Simulation summary

| crystal | case | functional | remark | result |
|---|---|---|---|---|
| PH3 adsorbed on AlN(10-10) with one NH2 on each top Al and one H on each top N | molecular adsorption, coverage 1.08 nm⁻² | HSE06-D3//r²SCAN+rVV10 | not checked against measurements | adsorption energy (negative if bound) -0.30 eV |
| (CH3)2NNH2* on Ru(0001) at an acac precoverage of 2.5 nm⁻² | 1.59 nm² cell, acac: acetylacetonate | optB88-vdW//rev-vdW-DF2 | the same calculation in rev-vdW-DF2 missed its lab check on clean surfaces | adsorption energy (negative if bound) -1.32 eV |
| CH3OH adsorbed on Ir(211) precovered with 1.6 acac per nm² | 1.82 nm² cell, acac: acetylacetonate | r²SCAN+rVV10//rev-vdW-DF2 | the same calculation in rev-vdW-DF2 missed its lab check on clean surfaces; the layer has a lower arrangement that the search missed; the search may have missed a lower arrangement of the layer | adsorption energy (negative if bound) -1.30 eV |
| atom of chlorine bound to the silicon-terminated (110) face of Mo3Si already covered with 3.0 CO units per square nanometer | lateral cell area: 1.35 nm² | optB88-vdW//rev-vdW-DF2 | the same calculation in rev-vdW-DF2 missed its lab check on clean surfaces | adsorption energy (negative if bound) -3.35 eV; change in adsorption energy from the clean surface (positive if weaker) -0.04 eV |
| (CH3)3CNH2 adsorbed on the Rh(111) surface with 1.9 preadsorbed Cp ligands per nm² | lateral cell area: 1.57 nm² | rev-vdW-DF2 | this method missed its lab check on clean surfaces | adsorption energy (negative if bound) -1.25 eV |
| Al(CH3CH(CH2)CH3)2(dmap) adsorbed on Al-terminated Ni2Al3(10-11) | dmap: 1-dimethylamino-2-propoxide | optB88-vdW//rev-vdW-DF2 | the same calculation in rev-vdW-DF2 missed its lab check | adsorption energy (negative if bound) -2.16 eV; formation energy (against Al(s), CH4(g), H2O(g), NH3(g) and H2(g)) 5.57 eV |
| HCl on Si-terminated TaSi2(10-12) with 9.2 Cl atoms per nm² preadsorbed | lateral cell area: 1.53 nm² | RPBE//rev-vdW-DF2 | the same calculation in rev-vdW-DF2 missed its lab check on clean surfaces; the surface itself rearranges; the layer has a lower arrangement that the search missed; may include a further rebuilding of the surface; the layer is metastable | adsorption energy (negative if bound) 0.04 eV; change in adsorption energy from the clean surface (positive if weaker) 0.03 eV |
| MoI4 adsorbed on Mo(110) precovered with 10.7 Si per nm² | 1.12 nm² cell | rev-vdW-DF2 | this method missed its lab check on clean surfaces; an adsorbed state may be short-lived | adsorption energy (negative if bound) -3.12 eV |
| Al(C2H5)3 adsorbed on the mixed aluminum/rhodium-terminated (110) face of RhAl already covered with 3.0 PF3 species per square nanometer | lateral cell area: 1.01 nm² | r²SCAN+rVV10//rev-vdW-DF2 | the same calculation in rev-vdW-DF2 missed its lab check on clean surfaces; a bond is so stretched that an adsorbate may be little more than its pieces; the layer rearranges into a higher form than its reference, and a lower one may exist; an adsorbed state may be short-lived; it may split as it lands | adsorption energy (negative if bound) -1.30 eV; change in adsorption energy from the clean surface (positive if weaker) 0.68 eV |
| CO + bare WC(0001) (W-terminated) system | molecular adsorption, coverage 1.14 nm⁻² | rev-vdW-DF2 | the same calculation in r2SCAN+rVV10 missed its lab check | adsorption energy (negative if bound) -1.86 eV |
| Si3H8 adsorbed on the Br-precovered (6.4 nm⁻²), Si-terminated (112) surface of tetragonal WSi2 | lateral cell area: 1.24 nm² | RPBE//rev-vdW-DF2 | the same calculation in rev-vdW-DF2 missed its lab check on clean surfaces; the surface itself rearranges; the layer has a lower arrangement that the search missed | adsorption energy (negative if bound) 0.32 eV; change in adsorption energy from the clean surface (positive if weaker) 0.04 eV |
| AlH(CH3)2 adsorbed on the mixed aluminum/nickel-terminated (110) face of NiAl already covered with 5.3 CH3 species per square nanometer | lateral cell area: 0.94 nm² | RPBE//rev-vdW-DF2 | the same calculation in rev-vdW-DF2 missed its lab check on clean surfaces | adsorption energy (negative if bound) -0.91 eV; change in adsorption energy from the clean surface (positive if weaker) 0.16 eV |
| Al(CH3CH(CH2)CH3)3 adsorbed on Al-terminated θ-CuAl2(001) precovered with 1.6 dmap per nm² | 1.83 nm² cell, dmap: 1-dimethylamino-2-propoxide | r²SCAN+rVV10//rev-vdW-DF2 | the same calculation in rev-vdW-DF2 missed its lab check on clean surfaces; the layer rearranges into a higher form than its reference, and a lower one may exist; an adsorbed state may be short-lived; it may split as it lands | adsorption energy (negative if bound) -0.98 eV; change in adsorption energy from the clean surface (positive if weaker) 0.40 eV |
| CF4 on the fluorinated rutile SnO2(110) surface carrying 4.7 terminal and 4.7 bridging F atoms per nm² | molecular adsorption, coverage 0.78 nm⁻² | rev-vdW-DF2//r²SCAN+rVV10 | not checked against measurements; depends on the slab's thickness | adsorption energy (negative if bound) -0.15 eV |
| PH3 adsorbed on bare monoclinic ZrO2(001) | coverage 0.93 per nm², intact | ωB97M-V//r²SCAN+rVV10 | not checked against measurements; the surface is metastable, as it has a lower form | adsorption energy (negative if bound) -0.86 eV |
| Ta(NtBu)(NEt2)3 adsorbed on bare GaAs(110) | molecular adsorption, coverage 0.55 nm⁻² | ωB97M-V//r²SCAN+rVV10 | the same calculation in r2SCAN+rVV10 missed its lab check | adsorption energy (negative if bound) -1.71 eV |